{"formula": "gas-phase reaction Al(CH3CH(CH3)O)(N(CH3)2)2 → Al(CH3CH(CH2)O)(N(CH3)2) + HN(CH3)2", "xc": "rev-vdW-DF2//PBE0-D3(BJ)", "remark": "the same calculation in ωB97M-V missed its lab check on main-group barriers; the saddle lies below the separated products", "ΔH‡(298 K), single step [kJ/mol]": 142.0}
{"formula": "EtSH adsorbed on amorphous SiO2 with 4.1 OH per nm²", "case": "coverage 0.69 per nm², intact", "xc": "ωB97M-V//r2SCAN+rVV10", "remark": "the same calculation in r2SCAN+rVV10 missed its lab check; one small patch, and a learned potential made the glass; the surface is metastable, as it has a lower form", "adsorption energy, defined as E(adsorbate/surface) − E(surface) − E(free adsorbate) [eV]": -0.72}
{"formula": "Nb(110) with 3.3 Br/nm² on the terrace", "case": "etch step *NbBr2 + *Br → NbBr3(g) (the Nb is an adatom, and takes Br from the terrace), 1.23 nm² slab cell", "xc": "r2SCAN+rVV10", "remark": "not checked against measurements", "activation energy [eV]": 0.52, "barrier for the reverse step, starting from the adsorbed products [eV]": 0.31}
{"formula": "O vacancy plus added H and F near the interface between amorphous Al2O3 and the amorphous InGaZnO4 beneath it", "case": "within non-crystalline InGaZnO4, 0.7 Å from interface no. 2", "xc": "HISS", "remark": "one site in one model; a lower structure may be missing; an unsure charge correction; not checked against measurements", "passivation reaction energy (negative if exothermic) exchanging atoms with H2 molecules and F2 molecules, Fermi level at mid-gap of amorphous InGaZnO4 [eV]": -6.21, "passivation reaction energy (negative if exothermic) from HF (Fermi level at mid-gap of amorphous InGaZnO4) [eV]": -3.17}
{"formula": "nitrogen-on-oxygen substitutional defect in InGaZnO4 (amorphous, low density, 5.24 g/cm³)", "case": "at the oxygen site bound to gallium at 1.81 and 1.85 Å and to zinc at 2.01 Å before defect formation", "xc": "HSE06 hybrid DFT", "remark": "a learned potential made the glass; not checked against measurements, and a related check on crystals missed; the RPA puts such levels lower in energy; one site in one model; may include the glass's own relaxation; includes a lasting rearrangement of the glass", "(+1/-1) transition level below the conduction band [eV]": 0.95}
{"formula": "amorphous InGaZnO_x (In/Ga/Zn molar ratio 4/2/3)", "case": "In atom (neighbours O at 2.05, 2.10, 2.14, 2.14 and 2.29 Å; nearest metal Ga at 2.95 Å; 4.74 Å from the defect) at an O vacancy (charge +1; the missing O was bonded to 1 In, 1 Ga and 2 Zn; nearest metals Ga at 1.7 Å, Zn at 2.1 Å, Zn at 2.2 Å, In at 2.4 Å and Zn at 3.5 Å)", "xc": "HSE06 on r2SCAN geometries", "remark": "not checked against measurements; a learned potential made the glass; this method's Ga and In couplings were 30 to 70% too small in two measured radicals; the isotropic part lacks core polarization; this form is never the stable one in HSE06", "isotropic part of the ¹¹⁵In hyperfine tensor [MHz]": 106, "¹¹⁵In A-tensor principal value (smallest by absolute value) [MHz]": 103, "principal ¹¹⁵In hyperfine coupling constant of intermediate magnitude [MHz]": 103, "A_max(¹¹⁵In) (hyperfine principal value of largest magnitude) [MHz]": 112}
{"formula": "zinc-blende InP", "sg": "F-43m", "case": "interstitial Sn, in the lowest form on its migration path", "xc": "HSE06 hybrid DFT", "remark": "a rival form or path lies close; the same calculation in r2SCAN missed its lab check", "one third of the trace of the isotropic elastic dipole tensor, Tr(P)/3, in the +2 charge state with the Fermi energy at the valence-band edge (positive if the defect expands the lattice) [eV]": 15.4}
{"formula": "magnesium solute at the Σ3[1-10](111) symmetrical tilt grain boundary in body-centered cubic molybdenum", "case": "1 solute atom per 0.69 nm²", "xc": "r2SCAN meta-GGA", "remark": "not checked against measurements", "surface segregation energy from a substitutional site in bulk Mo, solute at its most stable site on either fracture surface (negative if bound) [eV]": -1.78}
{"formula": "amorphous HfO2 surface with 6.7 F atoms per nm²", "case": "reaction SiMe3(NMe2) → SiMe3* + NMe2* (SiMe3(NMe2) = (dimethylamino)trimethylsilane), in-plane cell area 1.19 nm²", "xc": "r2SCAN+rVV10", "remark": "one patch of a glass that a learned potential made; the slab has a lower form", "Bader net atomic charge of the reacting Hf at the saddle point [e]": 2.67, "Bader net atomic charge of the reacting F at the saddle point [e]": -0.84, "Bader net atomic charge of the reacting Si at the saddle point [e]": 2.98, "Bader net atomic charge of the reacting N at the saddle point [e]": -1.35}
{"formula": "niobium tetratelluride", "sg": "P4/mcc, No. 124", "case": "r2SCAN lattice parameters and atomic positions", "xc": "r2SCAN with spin–orbit coupling + Boltzmann transport with a constant relaxation time", "remark": "the same calculation in r2SCAN missed its lab check on Hall coefficients for a constant mean free path; without dispersion, so weakly bound layers or chains may lie too far apart; so anisotropic that a polycrystal's value can lie far from the mean", "weak-field ordinary Hall coefficient at 295 K with the magnetic field along the a axis [×10⁻¹⁰ m³/C]": -5.99, "weak-field ordinary Hall constant at 295 K for a c-axis field (positive if hole-like) [×10⁻¹⁰ m³/C]": -46.3, "low-field ordinary Hall constant at 295 K, averaged over field directions (positive if hole-like) [×10⁻¹⁰ m³/C]": -19.4}
{"formula": "OC(O)C(O)O* → OC(O)CO* + O* on Cu(111)", "xc": "r2SCAN+rVV10//rev-vdW-DF2", "remark": "the same calculation in rev-vdW-DF2 missed its lab check", "activation energy (Ea) relative to the adsorbed reactant state [eV]": 1.27}
{"formula": "Pb-for-S substitution in a freestanding 2H-phase MoS2 monolayer", "xc": "r2SCAN+rVV10", "remark": "such values missed their lab check", "(+2/+1) double donor level above the valence band [eV]": -0.64, "(+2/+1) double donor level below the conduction band [eV]": 2.40, "(+2/+1) transition level referenced to vacuum [eV]": -6.80, "(+1/0) donor level above the valence band [eV]": 0.27, "(+1/0) donor level below the conduction band [eV]": 1.50, "(+1/0) transition level referenced to vacuum [eV]": -5.89}
{"formula": "gas-phase reaction B(OEt)3 + H2S → B(OEt)2(SH) + EtOH", "xc": "transition-state theory on ωB97M-V//PBE0-D3(BJ)", "remark": "not checked against measurements; the barrier from the reactants' complex may be much higher", "log10 of the pseudo-first-order rate constant in s⁻¹ at 100 Pa of co-reactant and 200 °C": -10.6, "log10 of the pseudo-first-order rate constant in s⁻¹ at 100 Pa of co-reactant and 300 °C": -8.3, "log10 of the pseudo-first-order rate constant in s⁻¹ at 100 Pa of co-reactant and 400 °C": -6.7}
{"formula": "elemental silicon", "case": "vacancy next to F at an interstitial site, charge -1, spin 1, about C3v symmetry, nucleus: F with 1 Si at 1.63 Å, part of the defect, 2.82 Å from the atom with the most spin", "xc": "PBEsol on HSE06 geometries", "local spin population from Voronoi analysis [electrons]": 0.046}
{"formula": "PF2* on the Ni-terminated δ-Ni2Si(100) surface (axes b < a < c)", "xc": "rev-vdW-DF2", "net QTAIM charge on the adsorbate [e]": -0.14, "ΔWF on adsorption, 1.05 nm² per adsorbate [eV]": 0.51, "highest adsorbate normal-mode frequency (harmonic approximation) [cm^-1]": 768}
{"formula": "amorphous InGaZnO_x (In/Ga/Zn molar ratio 1/2/1)", "case": "O atom (bonded to 2 In, 1 Ga and 1 Zn; 3.95 Å from the defect) at interstitial H (charge -1; as a hydroxyl; nearest metals Zn at 2.3 Å, Ga at 2.4 Å, Zn at 2.9 Å, In at 2.9 Å and Ga at 3.0 Å)", "xc": "r2SCAN meta-GGA", "remark": "not checked against measurements; a learned potential made the glass; metals trap two of the electrons, and in HSE06 such forms are almost never as stable as charge +1; includes a lasting rearrangement of the glass; without the cell's charged background, about 0.2 eV higher per unit of positive charge; with the core hole its sign may differ", "O 1s XPS binding energy shift (initial-state approximation) referenced to the mean of all O sites in the defect-free film [eV]": 0.45, "O 1s binding energy shift without final-state effects, relative to the same atom in the absence of the defect [eV]": 0.04}
{"formula": "aqueous half-reaction [Mn(HO2)(H2O)5]²⁺ + e⁻ ⇌ [Mn(HO2)(H2O)5]⁺", "case": "ligand, in any protonation state: peroxide", "xc": "ωB97M-V/SMD//B3LYP-D4 with 12 explicit outer waters", "remark": "the method's mean absolute error on like measurements is 0.19 V; spin-contaminated", "standard electrode potential vs SHE [V]": 0.99}
{"formula": "reaction Mo((CH3)3CN)* → Mo(CH3C(CH2)(CH3)N)* + H* on Si-terminated Mo5Si3(110)", "xc": "rev-vdW-DF2", "carbon-hydrogen distance in the activated complex (bond being broken) [Å]": 1.51, "modulus of the imaginary harmonic frequency of the transition structure on a rigid slab [cm^-1]": 974, "net charge on the adsorbate at the saddle point (Bader partitioning) [e]": -0.16, "zero-point energy correction to the forward activation energy [eV]": -0.17}
{"formula": "breakup of the free negative ion SnFI3⁻ into SnFI2 and I⁻ fragments", "xc": "ωB97M-V//ωB97X-D3(BJ)", "remark": "not checked against measurements", "ΔE_diss(0 K) [eV]": 2.06}
{"formula": "4H-carborundum", "case": "native Si interstitial, total magnetic moment 1 μB for q = +1 and 0 μB for q = 0", "xc": "HISS", "remark": "a lower state was found; one charge is never the lowest (negative U); such values missed their lab check", "Eem for electron capture at q = +1 (vertical, if radiative) [eV]": 1.07, "vertical photoionisation energy for electron release from charge state 0 [eV]": 1.99, "vertical emission energy for recombination of a valence band hole with the defect in charge state 0 [eV]": 1.69, "vertical absorption energy for exciting a valence band electron to the defect at charge +1 [eV]": 2.61}
{"formula": "the gas-phase dissociative ionization e⁻ + ZnMe(O2CH) → Zn(O2CH) + CH3⁺ + 2 e⁻", "xc": "CCSD(T)//ωB97X-D3(BJ)", "remark": "not checked against measurements", "thermochemical onset at 0 K [eV]": 13.03}
{"formula": "neon–xenon neutral-atom pair in isolation", "case": "lowest-lying state found, unrestricted orbitals", "xc": "scalar-relativistic r2SCAN", "S² expectation value at an internuclear distance of 0.5 Å": 2.02, "S² expectation value at an internuclear distance of 0.6 Å": 0.00, "S² expectation value at an internuclear distance of 0.7 Å": 0.00, "S² expectation value at an internuclear distance of 0.8 Å": 0.00, "S² expectation value at an internuclear distance of 0.9 Å": 0.00, "S² expectation value at an internuclear distance of 1 Å": 0.00}
{"formula": "Ta(NtBu)(NEt2)3 adsorbed on bare W(110)", "case": "non-dissociative adsorption, θ = 0.67 nm⁻²", "xc": "r2SCAN+rVV10", "net atoms-in-molecules (Bader) charge on the adsorbate [e]": -0.77, "change in surface work function due to the adsorbate [eV]": -1.89}
{"formula": "perovskite cell of 8 SrTiO3 units with 1 of its titanium atoms replaced by silicon", "case": "sp. gr. R-3, zero-stress lattice held fixed, one domain at 0 K, pseudocubic a, b, c from shortest to longest", "xc": "DFT-LDA", "remark": "the same calculation in r2SCAN+rVV10 missed its lab check; functionals disagree over twofold along one direction; omits the quantum motion that keeps real SrTiO3 non-polar", "static relative permittivity εr (lowest principal value)": 187, "median eigenvalue of the static permittivity tensor εs": 187, "max. principal static k-value": 230}
{"formula": "Si-terminated Mo3Si(110) with an adlayer of Mo atoms", "case": "slab cell with a surface area of 1.35 nm²", "xc": "RPBE//rev-vdW-DF2", "remark": "not checked against measurements; at best metastable in rev-vdW-DF2", "mean formation energy per adsorbate at 18.5 per nm², against Mo(s) [eV]": 0.43}
{"formula": "ScNiSn", "sg": "Pnma, No. 62", "case": "r²SCAN geometry, b < a < c setting", "xc": "HSE06 hybrid DFT", "ρλ along the a axis at constant λ [×10⁻¹⁶ Ω m²]": 17.0, "ρλ along the b axis at constant λ [×10⁻¹⁶ Ω m²]": 13.7, "product of bulk resistivity and electron mean free path for current along c, with constant mean free path [×10⁻¹⁶ Ω m²]": 26.5, "ρ0λ from the directionally averaged conductivity in the constant-mean-free-path approximation [×10⁻¹⁶ Ω m²]": 17.7}
{"formula": "antipolar orthorhombic (Pbca) HfO2 with La on 6.25% of the cation sites and Ta on 6.25% of the cation sites", "case": "stress-free, one quasi-random Hf28La2Ta2O64 cell", "xc": "DFT-LDA", "remark": "not checked against measurements", "relative energy with respect to the ferroelectric Pca2_1 phase [meV per formula unit]": -18.1}
{"formula": "N vacancy in the near-interface region of Si3N4 on polar-face Al0.25Ga0.75N", "case": "depth 4.0 Å in a-Si3N4 from interface 2 with the N face (000-1) of Al0.25Ga0.75N, site with 3 Si neighbours", "xc": "HISS", "remark": "one site in one model; not converged with the cell's size; the same calculation in HSE06 missed its lab check", "(+3/+1) charge transition level above the VBM of Al0.25Ga0.75N [eV]": 2.48}
{"formula": "ZrIn2", "sg": "I4_1/amd, No. 141", "case": "r2SCAN lattice parameters and atomic positions", "xc": "HSE06 + Boltzmann transport with a constant mean free path", "remark": "the same calculation in r2SCAN missed its lab check", "Hall carrier density at 295 K from the absolute value of the average Hall coefficient [×10²² cm⁻³]": 2.56, "Hall mobility per nm of mean free path at 295 K [cm²/Vs]": 0.975}
{"formula": "gaseous SO2F2", "case": "name: sulfuryl fluoride", "xc": "ωB97M-V//ωB97X-D3(BJ)", "O 2p contribution to the hole orbital after ionisation without geometry relaxation [%]": 91, "F 2p contribution to the hole orbital after ionisation without geometry relaxation [%]": 7, "r.m.s. radius of the orbital that loses an electron on vertical ionisation [Å]": 1.5}
{"formula": "halfway point of 1/6[11-2] slip on the (111) plane in random fcc Al0.917Ge0.083", "case": "segregation not included", "xc": "RPBE on r2SCAN geometries", "remark": "not checked against measurements", "γ_GSF [mJ/m²]": 114}
{"formula": "electron-impact fragmentation of SiH(NSi2H6) gas into the cation Si(NSi2H6)⁺ and the atomic anion H⁻", "xc": "CCSD(T)//ωB97X-D3(BJ)", "remark": "not checked against measurements", "thermochemical onset at 0 K [eV]": 8.80}